Calculated properties

crystal, symmetry, expt., theory, result
TaFePd6, P4/mmm, -, r2SCAN meta-GGA, resistivity times mean free path along worst axis 37.7 ×10⁻¹⁶ Ω m²
strontium manganese iron phosphide SrMnFeP2, "I-4m2, No. 119", -, r2SCAN meta-GGA, reflectance (450 nm) 34 %; reflectance (550 nm) 41 %; reflectance (633 nm) 42 %; reflectance (650 nm) 43 %
Sr-Mg-Ir-Ga compound Sr2MgIr3Ga4, "P-4m2, No. 115", -, r2SCAN meta-GGA, unscreened plasma energy of free electrons 3.76 eV; least unscreened plasma energy over polarisations 2.73 eV; lowest plasmon 13.53 eV; plasmonic quality −ε1/ε2 at 633 nm 0.34; sunlight absorbed by an opaque piece 36 %; daylight through a 10 nm film 27 %
gold selenide Au2Se3, "C2/c, No. 15", -, r2SCAN+rVV10, nearest neighbours (Au–Se) 2.48 Å
Hf3TiZn4, P4/mmm, -, r2SCAN meta-GGA, elastic constant (C11) 157 GPa; elastic constant (C12) 102 GPa; elastic constant (C13) 106 GPa; elastic constant (C33) 160 GPa; elastic constant (C44) 91.4 GPa; elastic constant (C66) 94.8 GPa
La2MgMoO6, P-1, -, r2SCAN+U, largest spin moment within a sphere 1.07 μB
CsGdHgTe3, Cmcm, -, r2SCAN+rVV10, mean electron mass 0.36 electron masses
sodium cobalt oxide Na3Co5O10, "Cm, No. 8", -, r2SCAN+U shifted to the HSE06 gap, refractive index at long wavelengths 2.34; electronic permittivity 5.49; refractive index at 589 nm 2.56; birefringence at long wavelengths 0.418; birefringence at 589 nm 0.561; onset of direct absorption at 1 per μm 2.71 eV
Fe3O3S2Sr2, "Pbam, No. 55", -, r2SCAN meta-GGA, electron mass (along a) 17 m_e; electron mass (along b) 19 m_e; electron mass (along c) 40 m_e
YHfCu2Ga2, P-6m2, -, r2SCAN meta-GGA, resistivity times mean free path along worst axis 23.8 ×10⁻¹⁶ Ω m²; spin polarisation of current -3 %
PtCuGa, P3m1, -, r2SCAN meta-GGA, quadrupole coupling size (Ga) 39.4 MHz; highest NQR line (Ga) 19.7 MHz
potassium palladium chromium oxide KPdCr2O8, "P-3, No. 147", -, r2SCAN meta-GGA, nearest neighbours (Cr–O) 1.60 Å; nearest neighbours (Pd–O) 2.04 Å; nearest neighbours (K–O) 2.97 Å
NpO5Se, "P2_1/m, No. 11", -, r2SCAN+rVV10, field gradient Vzz (Se) -37.5 ×10²¹ V/m²; field gradient's asymmetry (Se) 0.03
Mg-Ag compound Mg4Ag5, "P6_3/mcm, No. 193", -, r2SCAN meta-GGA, absorption of a small sphere in water (400 to 700 nm) 15 μm²/μm³; absorption of a small sphere in water (700 to 1350 nm) 2.4 μm²/μm³
Ca-Sn compound Ca3Sn5, "Cmcm, No. 63", -, r2SCAN meta-GGA, states at the Fermi level 0.36 per eV per atom
AsCuNaO4, "P2_1/c, No. 14", -, r2SCAN+U, Curie Weiss temperature -33 K
calcium platinum oxide Ca2Pt2O7, "Fd-3m, No. 227", -, r2SCAN meta-GGA, energy of formation -1.6 eV per atom
La-Rh-Pd compound La2RhPd, "P2_1/m, No. 11", -, r2SCAN meta-GGA, unscreened plasma energy of free electrons 4.30 eV; least unscreened plasma energy over polarisations 3.91 eV; lowest plasmon 10.50 eV; sunlight absorbed by an opaque piece 46 %; daylight through a 10 nm film 21 %; width of hyperbolic range 0.00 eV
Cs2H2O14P4Si, "P-1, No. 2", -, r2SCAN meta-GGA, mean Bader basin volume (Cs) 37.6 Å³; mean Bader basin volume (H) 1.2 Å³; mean Bader basin volume (Si) 2.5 Å³; mean Bader basin volume (P) 2.8 Å³; mean Bader basin volume (O) 16.6 Å³
C40 CrSi2, -, "hole mass 3.2 m_e (C40, density-of-states)", r2SCAN meta-GGA, electron density of states mass 2.0 m_e; effective density of conduction states at 300 K 7.3e+19 per cm³; distance to the next conduction band 0.17 eV; hole mass 1.2 m_e; hole density of states mass 2.7 m_e; effective density of valence states at 300 K 1.1e+20 per cm³
Y-Ir-Sn compound YIr4Sn6, "I-42m, No. 121", -, r2SCAN meta-GGA, states at the Fermi level 0.32 per eV per atom
V-Fe-Rh compound VFe3Rh4, "Pmma, No. 51", -, r2SCAN meta-GGA, site moments (V) -1.47 μB
bismuth gallium sulfide BiGaS3, "Ama2, No. 40", -, r2SCAN+rVV10 shifted to the HSE06 gap, refractive index at 589 nm (along a) 3.00; refractive index at 589 nm (along b) 2.96; refractive index at 589 nm (along c) 2.95
Pd-Cu-Ag compound PdCuAg14, "Amm2, No. 38", -, r2SCAN meta-GGA, nearest neighbours (Cu–Ag) 2.82 Å; nearest neighbours (Pd–Ag) 2.83 Å; nearest neighbours (Ag–Ag) 2.84 Å
Ba6I3Te2Tl, "C2/m, No. 12", -, r2SCAN+rVV10, field gradient Vzz (Tl) 6.52 ×10²¹ V/m²; field gradient's asymmetry (Tl) 0.17; field gradient Vzz (Te) 3.70 ×10²¹ V/m²; field gradient's asymmetry (Te) 0.00
CaCu2O7Sr2Tl, "P4/mmm, No. 123", -, r2SCAN meta-GGA, reflectance (450 nm) 22 %; reflectance (550 nm) 16 %; reflectance (633 nm) 14 %; reflectance (650 nm) 16 %
Ti4W2Al3C3, C2/c, -, r2SCAN meta-GGA, states at Fermi level with spin-orbit coupling 0.32 per eV per atom; cohesive energy with spin-orbit coupling 6.25 eV/atom
Pd-Ag-Au compound Pd12Ag5Au, "C2/m, No. 12", -, r2SCAN meta-GGA, states at the Fermi level per eV per atom of its element (Pd 4d) 1.25; states at the Fermi level per eV per atom of its element (Ag 4d) 0.13; states at the Fermi level per eV per atom of its element (Au 5d) 0.39
Br7TeZr3, "P3m1, No. 156", -, r2SCAN+rVV10, field gradient Vzz (Zr) -3.88 ×10²¹ V/m²; field gradient's asymmetry (Zr) 0.03; quadrupole coupling size (Zr) 16.5 MHz; highest NQR line (Zr) 4.96 MHz; field gradient Vzz (Te) 2.17 ×10²¹ V/m²; field gradient's asymmetry (Te) 0.02
La-Ga-Al compound La3Ga3Al8, "Immm, No. 71", -, r2SCAN meta-GGA, colour CIELAB (L*) 84; colour CIELAB (a*) 1; colour CIELAB (b*) 0.00; colour CIELAB (C*) 1
SrAl8, I4/mmm, -, r2SCAN meta-GGA, energy of formation 0.1 eV per atom
indium chromium fluoride In2CrF4, "P2/m, No. 10", -, r2SCAN+U+rVV10, energy of formation -2.1 eV per atom